First-principles data

formula; symmetry; case; method; remark; result
rock-salt magnesia; -; defect pair of a vacancy on the magnesium sublattice and a titanium dopant on a magnesium site (VMg–TiMg), global-minimum configuration found for each charge state; DD-r2SCAN; "the supercell may bias an open shell's anisotropy; not checked against measurements"; "lower bound over defect orientations of the formation energy change per unit tensile biaxial strain in the (001) plane, charge -1, Fermi level at VBM -75 meV/%; biaxial strain coefficient of the defect formation energy ((001) plane, tensile positive), highest value over all orientations, charge state -1, Fermi energy at the valence-band edge -31 meV/%; rate of change of the formation energy with uniaxial-stress tensile strain along [110], q = -1, Fermi energy at the valence band edge, lowest value over orientations -35 meV/%; maximum strain derivative of the defect formation energy over orientations, uniaxial tension along [110], charge state -1, Fermi level at the VBM -11 meV/%"
clean wurtzite ZnO(10-10); -; "Cl atom (bonded to 2 Zn of the surface; Cl-surface Zn 2.25 to 2.47 Å) of the adsorbed product of the step TiCl3* → TiCl2* + Cl* (earlier: TiCl4 dissociates at its bond to Cl), surface coverage 0.75 nm⁻²"; PBEsol ΔSCF on r2SCAN+rVV10 geometries; "not checked against measurements; the product may have lower forms"; E_B(Cl 2p3/2) − E_B(Cl 2p3/2, Cl bonded to Ti in TiCl4 gas) -1.52 eV
Cl on O's site in amorphous In-Zn oxide (In:Zn = 1:2); -; at an O site originally bonded to Zn at 2.02 Å, Zn at 2.04 Å, In at 2.09 Å, In at 2.16 Å; DD-PBE0; "a learned potential made the glass; not checked against measurements; one site in one model"; Fermi level, counted upwards from the conduction band minimum, at which the ion takes two electrons and parts into a neutral O vacancy and a distant ion (charge +1) 0.08 eV
clean cubic TaN(100) in a distorted geometry; -; "C atom (bonded to 2 F and C, and to Ta of the surface; C-F 1.37 to 1.47 Å, C-C 1.51 Å, C-surface Ta 2.28 Å) of intact adsorbed hexafluorobutadiene, surface coverage 0.65 nm⁻²"; r2SCAN ΔSCF on r2SCAN+rVV10 geometries; "its lab check passed, but had no case like this; the thin slab distorts; the surface is metastable, as it has a lower form; the slab is probably too thin, so it may be 0.4 eV off; at best metastable, as a reacted form is lower"; E_B(C 1s) (E_F = 0, calibrated to one experimental line) 288.31 eV
dangling bond of Ge3≡Ge• type near the Ge(001)/GeO2 interface; -; 0.9 Å into the Ge from interface 1, total charge 0, reaction: Ge-F + H2O → Ge-OH + HF; r2SCAN; "one path at one site in one model; not checked against measurements"; "E_IS − [E(neutral passivated site) + E(H2O, gas)] -0.41 eV; final-state energy E_FS measured from the neutral passivated site and gas-phase H2O at infinite separation -0.19 eV"
amorphous InGaZnO4 with 6.9 OH/nm²; -; "band of the symmetric W-O stretch of O bonded to Ga and W (mixed with the Ga-O stretch of O bonded to Ga and W; one mode per cell) at the reacting site after the step O-H* + O-WF5* → (O)2WF4* + HF (earlier: WF6 binds at O-H and loses F as HF), simulation cell of 1.2 nm²"; r2SCAN+rVV10; "not checked against measurements; one small patch, and a learned potential made the glass; the product may have lower forms"; surface-normal component of the infrared intensity per cell 44 km/mol
β-Si3N4(0001) surface terminated with 6.0 NH2 and 6.0 NH per nm²; -; "band of the antisymmetric N-H stretch of weakly hydrogen-bonded NH2 bonded to Hf and Si (the lower in wavenumber of 2 such; one mode per cell) at the reacting site before the step N-HfCl(NH2)2* + NH3 → N-Hf(NH2)3* + HCl (earlier: HfCl4 binds at N-H and loses Cl as HCl, then NH3 replaces the grafted group's Cl with NH2, releasing HCl (twice)), simulation cell of 1.5 nm²"; PBEsol; "not checked against measurements; rough, from few k-points"; integrated IR absorption intensity per cell, summed over both in-plane polarisations 160 km/mol
polar orthorhombic Hf0.5Zr0.5O2 (space group 29) with a cation-site Ce fraction of 12.5%; -; ε = -2% (biaxial), (111) film, Hf14Zr14Ce4O64 SQS supercell, uniform P reversal along the tetragonal-mediated path; HSE06 on r2SCAN+rVV10 geometries; not checked against measurements; ferroelectric switching barrier 33.9 meV per formula unit
HfS2 (P-3m1) with Ta on 11.1% of the Hf sites (1.7×10²¹ cm⁻³); -; bulk layered crystal, periodic array of neutral dopants, at the undoped r2SCAN+rVV10 lattice, no spin-orbit coupling; r2SCAN on r2SCAN+rVV10 geometries; not checked against measurements; computed band gap E_g of the undoped host 1.388 eV
Al(N(CH3)2)F2* → AlF2* + N(CH3)2* on RuAl(110) (mixed Al/Ru termination); -; -; harmonic transition-state theory on RPBE//rev-vdW-DF2; -; "log10(k_f/s⁻¹) at 200 °C 5.2; log10(k_f/s⁻¹) at 300 °C 6.5; log10(k_f/s⁻¹) at 400 °C 7.3; log10 of the reverse rate constant in s⁻¹ at 300 °C, per site at unit coverages 10.4; log10 of the reactive sticking coefficient at 300 °C -2.7"
4H-silicon carbide; -; rhenium dopant on a carbon site (ReC), 4H phase, quasicubic C site, +1 charge state, spin moment 2 μ_B, Re displaced from the lattice site, without scattering by free carriers, defect density 1e20 cm⁻³; PBEsol (partly with r2SCAN force constants) + T-matrix and Boltzmann transport; "the same calculation in r2SCAN missed its lab check on dopants that give free carriers; the defect's scattering is probably a little low; leaves out scattering by the defect's spin or reorientation; from a small supercell, whose images affect the defect strongly"; "phonon thermal conductivity normal to the c-axis at room temperature 103 W m⁻¹ K⁻¹; κ_L ∥ c at room temperature 95.8 W m⁻¹ K⁻¹"
the aqueous cleavage of the Sc-O bond of Sc(OH)2(H2O)-OSc(OH)2(H2O) (a cluster model of Sc2O3) by acid hydrolysis with H3O⁺; -; 3 further explicit waters, etchant at 1 mol/L, hydrolysis; r2SCAN-D4/SMD//B3LYP-D4; "this method missed its lab check; the metal has fewer neighbors than in many solids, so may react far more easily than its film; the metal may hold too few waters; ωB97M-V's barriers on metals are below measured ones; forms with a further bridge, which can be much lower, were left out"; "overall free-energy barrier ΔG‡ (25 °C, largest climb from the reactants or any earlier minimum) 42.7 kJ mol⁻¹; base-10 logarithm of the per-bond Eyring rate in s⁻¹ at 25 °C and an etchant concentration of 1 mol L⁻¹ 5.3"
a free-standing (101) film of 6 cation layers cut from tetragonal (P42/nmc) ZrO2; -; indexed on a 3.6 × 3.6 × 5.2 Å cell, bare, doped with 2 In for Zr and 1 O vacancy per 45 Å² cell, dopants in the outermost cation layer; LDA on r2SCAN+rVV10 geometries; "the same calculation in r2SCAN+rVV10 missed its lab check; the doped film is only metastable with the dopants in the middle; includes a rearrangement of a face with the dopants in the middle"; In segregation energy from the middle of the slab, negative values favourable -0.607 eV per In
O-site F in amorphous Ga-Zn mixed oxide ([Ga]:[Zn] = 1:1); -; site: O, original coordination: 3 Ga (1.85, 1.86, 1.87 Å), Fermi level: CBM, reference states: ½F2 and ½O2; DD-PBE0; "a learned potential made the glass; not checked against measurements; one site in one model; the ion has left its site, so it's more like an interstitial near a neutral vacancy; includes a lasting rearrangement of the glass"; formation energy in charge state -1 0.02 eV
Co(CH2CHCH2)* → Co(CH2CHCH)* + H* on Co/Si-terminated CoSi2(110); -; -; optB88-vdW//rev-vdW-DF2; this method puts whole depositions too far uphill; reaction energy for separately adsorbed reactants and products 0.18 eV
α-gallium(III) nitride; -; defect pair of a vacancy on the gallium sublattice and an indium dopant on a gallium site (VGa–InGa), charge 0, spin 3/2, about Cs symmetry, nucleus: N with 3 Ga at 1.92 to 1.93 Å, 3.61 Å from the atom with the most spin, mean of 2 alike; PBEsol on HSE06 geometries; -; "¹⁴N isotropic hyperfine coupling constant 8.44 MHz; dipolar hyperfine coupling T of ¹⁴N (A∥ = A_iso + 2T) 9.62 MHz; C_Q(¹⁴N) 2.41 MHz; atomic spin population (Voronoi partitioning) 0.646 electrons"
amorphous InGaZnO_x (In/Ga/Zn molar ratio 1/2/1); -; "In atom (bonded to 6 O; 3.89 Å from the defect) at an O vacancy holding two H (charge 0; as two H on metals; the missing O was bonded to 2 Ga and 1 Zn; nearest metals Zn at 1.7 Å, Ga at 1.9 Å, Ga at 2.1 Å, Ga at 3.1 Å and Zn at 3.3 Å)"; LAK on r2SCAN geometries; "such values missed their lab check, which had only other elements; a learned potential made the glass; the sign means little, as η is near 1"; C_Q (e²qQ/h) of ¹¹⁵In 197 MHz
breaking of the Si-Ge bond in a cluster model of SiGe, SiH2(GeH3)-GeH3, on reaction with HF2⁻ in the aqueous phase; -; associative pathway, 2 additional explicit waters, etchant concentration 1 mol/L; ωB97M-V/SMD//B3LYP-D4; this method missed its lab check; "Gibbs free energy of the reactant complex relative to the separated reactants at 25 °C 28.3 kJ mol⁻¹; activation free energy from the separated reactants to the first transition state (Si–F bond formation) at 25 °C 59.1 kJ mol⁻¹; ΔG(INT1, adduct) at 25 °C relative to separated reactants 54.9 kJ mol⁻¹; G(INT2) − G(separated reactants) at 25 °C (bond broken, new group on the center) 74.0 kJ mol⁻¹; ΔG of TS3 vs. separated reactants (Si-F bond forming, 2 H transfers, 25 °C) 80.3 kJ mol⁻¹; Gibbs free energy of the product complex relative to the separated reactants at 25 °C -58.7 kJ mol⁻¹"
ordered ZnSe0.25S0.75; P-43m, No. 215; germanium dopant on a sulfur site (GeS), ordered phase of the alloy; HSE06; -; "ZPL (h⁺ capture at q = -1) 1.88 eV; d_FC (hole capture, initial charge state -1) 0.47 eV; mean energy of the phonons coupled to hole capture by a centre of charge -1 23 meV; lower bound on the Huang–Rhys factor S for hole capture in charge state -1 20.8; classical energy barrier for hole capture by multiphonon emission at charge -1 1.04 eV; luminescence band maximum for radiative capture of a hole by the defect with charge -1 1.40 eV"
amorphous Al2O3 with 7.2 OH groups/nm²; -; Ti atom (bonded to 4 O, and to O of the surface) of intact adsorbed Ti(OiPr)4, surface coverage 0.45 nm⁻²; r2SCAN ΔSCF on r2SCAN+rVV10 geometries; "not checked against measurements; one small patch, and a learned potential made the glass; the surface is metastable, as it has a lower form; a bond of the surface opens; less sure for a transition metal in a compound"; initial-state part of the Ti 2p3/2 shift (relative to Ti bonded to 4 O in gaseous Ti(OiPr)4) 1.82 eV
hydroxylated α-cristobalite SiO2(101) (single silanols, 4.9 OH/nm²); -; "band of the Si-O stretch of OH bonded to Si (mixed with the bend of OH bonded to Si; motion of the slab's own bonds; 8 modes per cell) at the reacting site before the step O-H* + MoCl5 → O-MoCl4* + HCl, simulation cell of 1.6 nm²"; PBEsol; not checked against measurements; surface-normal component of the infrared intensity per cell 510 km/mol
ZrO2:Tm (Pca2₁, 6.25% cation-site substitution, 1.56% of O sites vacant for charge balance); -; 0 GPa, Zr30Tm2O63 quasirandom supercell, single configuration; r2SCAN; -; "average clamped static dielectric constant 25.8; static dielectric tensor component ε_11 at fixed strain, with 1 along the long axis a 21.6; b-axis static k value at fixed strain 27.3; clamped static relative permittivity along the polar axis c 28.7"
monoclinic hafnium dioxide; -; defect pair of a scandium dopant on a hafnium site and a lanthanum dopant on a hafnium site (ScHf–LaHf), charge -1, spin 1/2, about C1 symmetry, nucleus: O with 1 Sc at 2.04 Å, 1 Hf at 2.07 Å, 1 O at 2.11 Å and 1 La at 2.35 Å, with the most spin; PBEsol on HSE06 geometries; this charge is never the stable one; "¹⁷O Fermi contact term -40.2 MHz; ¹⁷O anisotropic HFCC A_aniso (A∥ = A_iso + 2A_aniso) -68.2 MHz; nuclear quadrupole coupling constant of ¹⁷O -6.69 MHz; atomic spin population (Voronoi partitioning) 0.430 electrons"
surface obtained by adding 1.2 Cl atoms per nm² to bare W(110); -; recoil ejection of WCl from the surface, WCl kicked as a unit along the outward surface normal, shared ligands included, bound by 10 W-W and 2 Cl-W bonds, W 1.91 Å below the topmost atom, 0.85 nm² supercell, T = 0 K, one 11.95 eV recoil trajectory; r2SCAN molecular dynamics; -; "maximum restoring force on WCl 4.31 eV/Å; outward z-displacement of WCl at the point of maximum force 1.64 Å; polar ejection angle θ of WCl at the moment of escape 18 degrees; in-plane COM kinetic energy of the outgoing WCl as it escapes the surface 0.02 eV; internal (rotational + vibrational) kinetic energy of the ejected WCl as it comes clear 0.55 eV; total kinetic energy of the slab atoms at the moment the WCl comes clear 0.67 eV"
otherwise clean Ge(001)-2×1; -; "reaction SiH2CH3* → SiH(CH3)* + H* (decomposition of an adsorbed fragment; the group's H moves to a surface Ge atom that is bonded to its site, and its Si atom bonds to a surface Ge atom that is bonded to its site) at neighbouring atoms of two dimers in one row (Ge-SiH2CH3 and Ge-H), 2.56 nm² cell"; transition-state theory on HSE06-D3(BJ)//r2SCAN+rVV10; "r2SCAN+rVV10 missed its lab check on barriers; a state with two lone dangling bonds may have a lower, spin-polarized form; the reference surface relaxed to a lower form"; "log10 k (k in s⁻¹) at 300 °C 7.5; log10 k (k in s⁻¹) at 400 °C 8.3; log10 k (k in s⁻¹) at 500 °C 8.8"
Si36O75H6 model of amorphous SiO2 with a 1:6 OH-to-Si ratio; -; reaction Si-OH + H2S → Si-SH + H2O of one molecule with one Si-OH bond, bond with min. E_TS among those tested; r2SCAN+rVV10; "barely checked against measurements; the glass is a bond-switching model; probably about 0.2 eV too low, to judge by coupled cluster on molecules"; activation energy relative to the molecule's lowest-energy state next to the bond 1.66 eV
non-crystalline Si2N2O; -; reaction Si-N + CH3OH → Si-OCH3 + H-N of one molecule with one Si-N bond, at one Si–N bond (1.73 Å) chosen for its low-lying transition state, where the attacked Si has 1 O and 3 N neighbors and the leaving N has 3 Si, at 93° and 156° to the bond; r2SCAN on r2SCAN+rVV10 geometries; "barely checked against measurements; a learned potential made the glass; probably about 0.2 eV too low, to judge by coupled cluster on molecules; the attacked bond doesn't fully break; a higher saddle may lie on the way"; barrier height ΔE‡ relative to the infinitely separated molecule and glass 1.41 eV
HF2⁻-mediated Ta–O bond breaking with NH4⁺ participation in the Ta2O5 model compound TaO(OH)2-OTaO(OH)2 in water; -; 1 M pre-complexed etchant, +3 explicit H2O, new metal-ligand bond forms first; ωB97M-V/SMD//B3LYP-D4; "this method missed its lab check; includes the metal's uptake of water; the metal may hold too few waters; forms with a further bridge, which can be much lower, were left out"; "electronic energy ΔE of transition state 1 (hydrogen transfer and Ta–F bond formation) referenced to the free reactants -141.2 kJ mol⁻¹; ΔE_elec of the third TS (2 H transfers) relative to the isolated reactants -180.1 kJ mol⁻¹"
amorphous InGaZnO_x (In/Ga/Zn molar ratio 4/1/1); -; "In atom (neighbours O at 2.07, 2.11, 2.13, 2.17, 2.19 and 2.47 Å; nearest metal In at 3.23 Å; 5.08 Å from the defect) at an O vacancy with one H 2.0 Å away (charge 0; as H on metal; the missing O was bonded to 3 In and 1 Zn; the metals nearest to the vacant site are In at 1.9 Å, Ga at 1.9 Å, In at 2.5 Å, In at 3.0 Å and Zn at 3.0 Å)"; HSE06 on r2SCAN geometries; "not checked against measurements; a learned potential made the glass; the structure isn't a minimum in HSE06; it may ionize in a larger cell; this method's Ga and In couplings were 30 to 70% too small in two measured radicals; the isotropic part lacks core polarization; this form is never the stable one in HSE06"; "A_iso(¹¹⁵In) 32.0 MHz; ¹¹⁵In HFCC (smallest-magnitude principal component) 31.3 MHz; A_mid(¹¹⁵In) (hyperfine principal value of intermediate magnitude) 31.6 MHz; strongest principal hyperfine coupling to the indium-115 nucleus 33.0 MHz"
bond cleavage in adsorbed MoCl5 yielding MoCl4* + Cl* on the Mo/Si termination of tetragonal MoSi2(110); -; -; harmonic transition-state theory on RPBE//rev-vdW-DF2; -; "log10(k_f/s⁻¹) at 200 °C 9.8; log10(k_f/s⁻¹) at 300 °C 10.4; log10(k_f/s⁻¹) at 400 °C 10.8; log10 of the reverse rate constant in s⁻¹ at 300 °C, per site at unit coverages 5.1; log10 of the reactive sticking coefficient at 300 °C 0.0"
a Ga dangling bond (backed by three N) near the interface of SiO2 on the polar faces of Al0.25Ga0.75N; -; 0.6 Å into the Al0.25Ga0.75N from interface 1, the metal face, (0001), of Al0.25Ga0.75N against SiO2, total charge 0, reaction: among the atoms of Ga-H + H2O, a step that breaks Ga-H, Ga-O and O-H and forms Al-O, Ga-O and H-H; RPBE + transition-state theory with a kT/h prefactor; "one path at one site in one model; a more direct path may be much lower; may include a change elsewhere in the stack; not checked against measurements"; "log10 of the ZPE-corrected forward rate constant in s⁻¹ at 125 °C 0.4; log10 of the ZPE-corrected forward rate constant in s⁻¹ at 400 °C 5.7; log10 of the backward rate constant in s⁻¹, including ZPE correction, at 125 °C 10.2; log10 of the backward rate constant in s⁻¹, including ZPE correction, at 400 °C 11.5"
OH⁻-mediated Si–N bond breaking with N(CH3)4⁺ participation in the SiCN model compound Si(CH3)(OH)2-NHSiH3 in water; -; explicit solvation by 3 extra waters, 1 molar etchant in preassociated form, associative channel; PBE0-D3(BJ)/SMD//B3LYP-D4; "this method missed its lab check; ωB97M-V's Si-N barriers are far below those from measured etch rates"; "overall free-energy barrier ΔG‡ (25 °C, largest climb from the reactants or any earlier minimum) 73.1 kJ mol⁻¹; log₁₀(k_TST/s⁻¹) per bond (25 °C, [preassociated etchant] = 1 M) 0.0"